Calculated properties

r2SCAN-D4/SMD//B3LYP-D4 with no outer waters gives the aqueous conversion of [Zn(C2H7O7P2)(H2O)4]⁺ (octahedral, singlet, ligand bound by 2 phosphoryl O, protonated at alcohol O and phosphoryl O ×3) to [Zn(C2H7O7P2)(H2O)4]⁺ (octahedral, singlet, ligand bound by 1 alcohol OH and 1 phosphoryl O, protonated at coordinated alcohol O and phosphoryl O ×3) (ligand, in any protonation state: 1-hydroxyethane-1,1-diphosphonate) (remark: not checked against measurements) a standard Gibbs energy change (ΔG°, 25 °C) of -0.4 kJ mol⁻¹.
CCSD(T)//ωB97X-D3(BJ) gives the electron-attachment-induced fragmentation of vapor-phase CH2BrI into CHBrI⁻ and neutral H (remark: not checked against measurements) a thermodynamic threshold energy at 0 K of 2.26 eV.
harmonic transition-state theory on optB88-vdW//rev-vdW-DF2 gives the reaction SiCH3* → CH3* + Si* on Si-terminated TiSi(210) (axes b < c < a) (remark: the same calculation in rev-vdW-DF2 missed its lab check on barriers) a log10 of the rate constant of the forward reaction in s⁻¹ at 200 °C of 3.9, a log10 of the rate constant of the forward reaction in s⁻¹ at 300 °C of 5.6, a log10 of the rate constant of the forward reaction in s⁻¹ at 400 °C of 6.8 and a log10 of the site-normalized backward rate constant in s⁻¹ at unit coverages, 300 °C of 8.3.
PBE0-D3(BJ)//ωB97X-D3(BJ) gives the gas-phase dissociative electron attachment e⁻ + SnMe3(SiH3) → SnMe2(SiH3)⁻ + CH3 (remark: not checked against measurements) a thermodynamic threshold energy at 0 K of 0.98 eV.